Simulation summary

Crystal & Symmetry & Case & Theory & Surface energy γ [J m⁻²] \\
\hline
CdSiN2 & Pna21 & (010) surface & r2SCAN+rVV10 & 2.16 \\